GGA-PBEsol run on C1 Hf4 N3 (Pmmm, No. 47), at 3 GPa finished: calculated band gap Eg = 0.00 eV
PBE+D4 run on ordered InP0.8As0.2 (Imm2, No. 44), -3% uniaxial strain along [010] finished: strain-induced change in total energy = 6.446 meV per atom, tension-positive uniaxial stress = -2.613 GPa